r2SCAN+U predicts that zinc nickel iron oxide (Zn₆Ni₂₃FeO₃₀) (Cm) has a mass density of 6.78 g cm⁻³ and an E_hull (compound itself excluded from the hull) of 31 meV atom⁻¹.
r2SCAN+rVV10 predicts that Be₄MgTeSe₄ (P2₁) has a mass density of 4.25 g cm⁻³, an E_hull (compound itself excluded from the hull) of 48 meV atom⁻¹ and a cohesive energy of 3.98 eV per atom.